PET-OMat-S+D3(BJ) (machine-learned potential) gives a neutral B vacancy (site 2 of 3) in GaAl2B3N6 (space group Cm) (36-atom cell, from the pure elements) a formation energy of 6.41 eV. In experiments on Te (P3121), the vacancy formation energy is 0.8 eV (single crystal, approximate, from quenched-in acceptor concentration attributed to vacancies, quenching). SevenNet-l3i5+D3(BJ) (machine-learned potential) predicts that a neutral Te vacancy in trigonal tellurium (space group P3121, No. 152) (27-atom cell, from the pure elements) has a formation energy of 0.53 eV. DFT (r2SCAN) predicts that a neutral Co interstitial in CoNi2S4 (space group I41/amd) (28-atom cell, from the pure elements) (remark: doubtful: it includes the strain energy of another functional's geometry) has a formation energy of 0.77 eV. AM05 gives a neutral O vacancy defect (site 3 of 4) in CdInAlO4 (space group R3m, No. 160) (28-atom cell, from the pure elements) (remark: doubtful: it includes the strain energy of another functional's geometry) a formation energy of 5.62 eV. DFT (PBEsol) predicts that a neutral O interstitial in neighborite (sodium magnesium fluoride) (40-atom cell, from the pure elements) has a formation energy of 3.08 eV. PET-MAD-S 1.6+D3(BJ) (machine-learned potential) predicts that a neutral In vacancy defect (site 2 of 2) in γ-indium monoselenide (space group R3m, No. 160) (28-atom cell, In-rich) has a formation energy of 2.31 eV. DFT (r2SCAN) predicts that a neutral B vacancy defect in YB2C2 (space group P4/mbm, No. 127) (40-atom cell, from the pure elements) has a formation energy of 2.65 eV. MACE-MPA-0 (machine-learned potential) gives the neutral Se self-interstitial in ZrTiSe4 (space group P2/m, No. 10) (24-atom cell, from the pure elements) (remark: doubtful: it includes the strain energy of another functional's geometry) a formation energy of 2.17 eV. DFT (PBEsol) predicts that a neutral N vacancy (next to 1 B) in AlBN2 (space group R3m) (28-atom cell, from the pure elements) has a formation energy of 4.22 eV. r²SCAN+D4 predicts that a neutral Se vacancy defect (next to 2 Bi and 4 Sb) in Bi2Sb2Se3Te3 (space group P1, No. 1) (30-atom cell, from the pure elements) (remark: doubtful: it includes the strain energy of another functional's geometry) has a formation energy of 1.78 eV. DFT (PBE) predicts that a neutral Al vacancy defect in InAlB2P4 (space group R3m, No. 160) (32-atom cell, from the pure elements) has a formation energy of 2.46 eV. revPBE gives neutral P on the Al site in GaAlP2 (space group P-4m2, No. 115) (32-atom cell, from the pure elements) (remark: doubtful: it includes the strain energy of another functional's geometry) a formation energy of 3.23 eV. DFT-LDA predicts that a neutral Ti vacancy (site 2 of 3) in Ti6InAlC2 (space group P4/mmm) (30-atom cell, from the pure elements) (remark: doubtful: it includes the strain energy of another functional's geometry) has a formation energy of 3.41 eV. DFT (PBEsol) predicts that a neutral Ge vacancy defect in GeSi5 (space group P3m1, No. 156) (24-atom cell, Ge-rich) (remark: doubtful: it includes the strain energy of another functional's geometry) has a formation energy of 3.40 eV. DFT-LDA gives a neutral Te vacancy defect in In2Ga2Se3Te (space group P3m1, No. 156) (under -3% of biaxial strain in the (0001) plane (on the ordered crystal's own axes), 32-atom cell, from the pure elements) (remark: doubtful: it includes the strain energy of another functional's geometry) a formation energy of 0.66 eV. DFT-LDA gives a neutral Te vacancy defect in wurtzite magnesium telluride (36-atom cell, Te-rich) (remark: doubtful: it includes the strain energy of another functional's geometry) a formation energy of 3.55 eV.